Calculated properties

crystal & case & functional & result \\
\hline
Si(111) with a monolayer of H (one on each outermost Si atom) & etch step (*Si)3Si• + CF4(g) → (*Si)3SiF + CF3(g) (the dangling bond taking F from CF4), 1.15 nm² cell & r2SCAN+rVV10 & length of the new Si-F bond in the product 1.62 Å \\
α-cristobalite SiO2(101) with 4.9 single silanols per nm² & etch step (*O)2SiF2 + FNO(g) → (*O)SiF3 + *ONO (FNO breaking the Si-O back bond; once the site has reacted with 1 HF), 1.63 nm² cell & r2SCAN+rVV10 & length of the new Si-F bond in the product 1.56 Å; length of the new O-N bond in the product 1.66 Å \\